Calculated properties

formula	system	theory	remark	shortest Ge–Ge bond length [Å]	longest Ge–Ge bond length [Å]	Ge–N bond length to the adsorbate [Å]
bare (100)-oriented germanium surface with asymmetric dimers in a primitive (2×2) pattern	surface Ge atom (bonded to 3 Ge, and to N of the adsorbate; 0.5 Å below the adsorbate-free surface's top heavy atom; one of 2 alike) beside the adsorbed product of the step Hf(NMe2)4 → Hf(NMe2)3* + NMe2*, areal coverage of 0.78 per square nanometer	r2SCAN+rVV10	the product may have lower forms	2.46	2.51	1.88